Calculated properties

Pt3Au2 (P-3m1)
functional: MS0
mean atomic volume: 16 Å³ per atom

ordered CsSbS0.5Te1.5 (No. 1)
functional: DFT-PBEsol
mean atomic volume: 42 Å³ per atom

intermetallic RuZnGa2 (No. 123)
functional: PET-OMAD-S (machine-learned potential)
remark: doubtful: it relaxed to a cell whose proportions differ from the given one's by over 8%
mean atomic volume: 14 Å³ per atom

potassium platinum selenide K2PtSe2 (No. 71)
functional: PET-OMat-S (machine-learned potential)
mean atomic volume: 28 Å³ per atom